Q: What does LAK on r²SCAN geometries give for a Ga atom (neighbours O at 1.79, 1.84, 1.89 and 1.95 Å; H at 2.09 Å; nearest metal Ga at 2.90 Å; 2.09 Å from the defect) at interstitial H (charge 0; as H on metal; nearest metals Zn at 1.8 Å, Ga at 2.1 Å, Ga at 2.4 Å, Ga at 2.6 Å and Ga at 3.3 Å) in melt-quenched amorphous InGaZnO4 (quench rate 3 K/ps) (remark: a learned potential made the glass; the structure isn't a minimum in HSE06; the isotropic part lacks core polarization; this form is never the stable one in HSE06)?
A: The isotropic ⁶⁹Ga hyperfine coupling is -97.0 MHz, the principal ⁶⁹Ga hyperfine value (smallest in size) is -92.0 MHz, the principal ⁶⁹Ga hyperfine value (middle in size) is -99.0 MHz and the principal ⁶⁹Ga hyperfine value (largest in size) is -100 MHz.

Task: estimate the r²SCAN result for a Ga atom (neighbours O at 1.81, 1.83, 1.85 and 1.86 Å; nearest metal Zn at 2.83 Å; 2.97 Å from the defect) at interstitial H (charge 0; as H on metal; nearest metals Zn at 1.9 Å, Ga at 2.2 Å, Ga at 2.8 Å, Ga at 2.9 Å and Ga at 3.0 Å) in non-crystalline Ga-Zn oxide of metal composition Ga:Zn = 5:1 (remark: a learned potential made the glass; this method's Ga and In couplings were 30 to 70% too small in two measured radicals; the isotropic part lacks core polarization; this form is never the stable one in HSE06).
Answer: isotropic ⁶⁹Ga hyperfine coupling -19.5 MHz, principal ⁶⁹Ga hyperfine value (smallest in size) -18.0 MHz, principal ⁶⁹Ga hyperfine value (middle in size) -20.0 MHz and principal ⁶⁹Ga hyperfine value (largest in size) -20.4 MHz

Q: What does LAK on r²SCAN geometries give for a Ga atom (neighbours O at 1.83, 1.88, 1.93, 1.95 and 2.14 Å; nearest metal Ga at 2.91 Å; 3.73 Å from the defect) at interstitial H (charge 0; as a hydroxyl; nearest metals Ga at 2.2 Å, Ga at 2.6 Å, Ga at 2.7 Å, Ga at 2.7 Å and Ga at 2.7 Å) in amorphous form of Ga2O3 (remark: not checked against measurements; a learned potential made the glass; the isotropic part lacks core polarization; this form is never the stable one in HSE06)?
A: The isotropic ⁶⁹Ga hyperfine coupling is -21.5 MHz, the principal ⁶⁹Ga hyperfine value (smallest in size) is -21.1 MHz, the principal ⁶⁹Ga hyperfine value (middle in size) is -21.2 MHz and the principal ⁶⁹Ga hyperfine value (largest in size) is -22.1 MHz.

Q: What does r²SCAN give for a Ga atom (neighbours O at 1.89, 1.89 and 1.91 Å; nearest metal Ga at 2.78 Å; 1.73 Å from the defect) with the most spin in its sphere at an O vacancy (charge +1; the missing O was bonded to 2 Ga and 1 Zn; nearest metals Zn at 1.6 Å, Ga at 1.7 Å, Ga at 2.7 Å, Ga at 3.2 Å and Ga at 3.5 Å) in amorphous Ga-Zn oxide (Ga:Zn = 2:1) (remark: not checked against measurements; a learned potential made the glass; this method's Ga and In couplings were 30 to 70% too small in two measured radicals; the isotropic part lacks core polarization; this form is never the stable one in HSE06)?
A: The isotropic ⁶⁹Ga hyperfine coupling is 2321 MHz, the principal ⁶⁹Ga hyperfine value (smallest in size) is 2244 MHz, the principal ⁶⁹Ga hyperfine value (middle in size) is 2246 MHz and the principal ⁶⁹Ga hyperfine value (largest in size) is 2473 MHz.

Task: estimate the LAK on r²SCAN geometries result for a Ga atom (neighbours O at 1.82, 1.83 and 1.89 Å; nearest metal Ga at 2.89 Å; 1.87 Å from the defect) at an O vacancy (charge +1; the missing O was bonded to 3 Ga; nearest metals Ga at 1.7 Å, Ga at 1.9 Å, Ga at 2.6 Å, Zn at 3.4 Å and Ga at 3.4 Å) in amorphous In-Ga-Zn-O (In:Ga:Zn = 1:4:1) (remark: not checked against measurements; a learned potential made the glass; the isotropic part lacks core polarization; this form is never the stable one in HSE06).
Answer: isotropic ⁶⁹Ga hyperfine coupling 548 MHz, principal ⁶⁹Ga hyperfine value (smallest in size) 503 MHz, principal ⁶⁹Ga hyperfine value (middle in size) 504 MHz and principal ⁶⁹Ga hyperfine value (largest in size) 638 MHz

Task: estimate the HSE06 on r²SCAN geometries result for a Ga atom (neighbours O at 1.84, 1.86, 1.87 and 1.89 Å; nearest metal Ga at 3.08 Å; 4.4 Å from the defect) at an O vacancy (charge +1; the missing O was bonded to 1 In and 2 Ga; nearest metals Ga at 1.6 Å, Ga at 1.7 Å, In at 2.6 Å, Ga at 3.3 Å and In at 3.7 Å) in non-crystalline In-Ga oxide of metal composition In:Ga = 1:5 (remark: not checked against measurements; a learned potential made the glass; this method's Ga and In couplings were 30 to 70% too small in two measured radicals; the isotropic part lacks core polarization; this form is never the stable one in HSE06).
Answer: isotropic ⁶⁹Ga hyperfine coupling 80.5 MHz, principal ⁶⁹Ga hyperfine value (smallest in size) 76.8 MHz, principal ⁶⁹Ga hyperfine value (middle in size) 77.4 MHz and principal ⁶⁹Ga hyperfine value (largest in size) 87.4 MHz

Q: What does LAK on r²SCAN geometries give for a Ga atom (neighbours O at 1.82, 1.83, 1.86 and 1.90 Å; nearest metal Ga at 3.10 Å; 4.42 Å from the defect) at an O vacancy holding one H (charge 0; as H on metal; the missing O was bonded to 2 Ga and 1 Zn; nearest metals Ga at 1.6 Å, Ga at 1.9 Å, Zn at 2.5 Å, Zn at 3.0 Å and Zn at 3.3 Å) in non-crystalline Ga-Zn oxide of metal composition Ga:Zn = 1:1 (remark: not checked against measurements; a learned potential made the glass; the isotropic part lacks core polarization; this form is never the stable one in HSE06)?
A: The isotropic ⁶⁹Ga hyperfine coupling is 23.1 MHz, the principal ⁶⁹Ga hyperfine value (smallest in size) is 21.6 MHz, the principal ⁶⁹Ga hyperfine value (middle in size) is 21.9 MHz and the principal ⁶⁹Ga hyperfine value (largest in size) is 25.8 MHz.

Task: estimate the LAK on r²SCAN geometries result for a Ga atom (neighbours O at 1.82, 1.87, 1.90 and 1.90 Å; nearest metal Ga at 2.99 Å; 5.39 Å from the defect) at an O vacancy holding one H (charge 0; as H on metal; the missing O was bonded to 1 In and 3 Ga; nearest metals Ga at 2.1 Å, In at 2.1 Å, Ga at 2.3 Å, Ga at 2.4 Å and Ga at 3.3 Å) in non-crystalline In-Ga oxide of metal composition In:Ga = 1:2 (remark: not checked against measurements; a learned potential made the glass; the isotropic part lacks core polarization; this form is never the stable one in HSE06).
Answer: isotropic ⁶⁹Ga hyperfine coupling 74.5 MHz, principal ⁶⁹Ga hyperfine value (smallest in size) 70.8 MHz, principal ⁶⁹Ga hyperfine value (middle in size) 71.0 MHz and principal ⁶⁹Ga hyperfine value (largest in size) 81.6 MHz